DFT results

compound; system; theory; remark; log10(r_net / s⁻¹) per site at 250 °C, competing reactions neglected; log10(r_net / s⁻¹) per site at 400 °C, competing reactions neglected; log10(r_net / s⁻¹) per site at 550 °C, competing reactions neglected
amorphous SiO2 with 4.1 OH/nm²; "reaction O-H* + MoOF4 → O-MoOF3* + HF at a full inhibitor layer of (dimethylamino)trimethylsilane (bound by SiMe3(NMe2) + H* → SiC3H9* + C2H7N; 2.8 per nm²), less one molecule per cell,, 1.45 nm² periodic slab, gas held at 10 Pa"; transition-state theory on ωB97M-V//r2SCAN+rVV10; "not checked against measurements; one patch of a glass that a learned potential made; the slab has a lower form; with estimated vibrations"; -2.4; -1.8; -1.5